C14H14F2N2OZn in P-1, triclinic by r2SCAN+D3(BJ)-ATM → average electron effective mass 3.04 m_0
MgCdZn4Te6 in P3m1, trigonal by PET-OMAD-S (machine-learned potential) → elastic tensor component C44 15.63 GPa, νH 0.315, polycrystalline longitudinal elastic wave velocity vl 3.568 km/s, transverse acoustic velocity vT in polycrystalline form 1.854 km/s, Debye temperature ΘD from the average sound velocity 199.1 K
MgY3Sn2 in P4/mmm by DFT-HSE06 → density of states N(E) averaged over approximately EF ± 0.2 eV 0.500 states/eV per atom
CoNi3Si4 in Pmc21, orthorhombic by DFT-r2SCAN → density of states N(E) averaged over approximately EF ± 0.4 eV 0.265 states/eV per atom
NiTaNb2W4 in C2/m, monoclinic, -1% equibiaxial strain in (001) by DFT-r2SCAN → atomic volume 16 Å³/atom
EuIn2 in Imma, orthorhombic by DFT-r2SCAN → magnetic moment per atom 2.4 μB per atom
ZnGeSe in P3m1 by DFT-PBEsol → elastic tensor component C13 54.10 GPa, elastic tensor component C33 112.4 GPa, elastic tensor component C44 42.97 GPa, νH 0.287, polycrystalline longitudinal elastic wave velocity vl 4.193 km/s, transverse acoustic velocity vT in polycrystalline form 2.292 km/s
ZrS2Br2 in C2/m, monoclinic by HSE06+D3 → unit-cell parameter a 6.755 Å, cell parameter along the b axis 12.05 Å, c-axis lattice parameter 7.171 Å, D_calc 3.845 g/cc, average nearest-neighbor distance 2.415 Å, angle between the a and c axes of the conventional cell 111.2 deg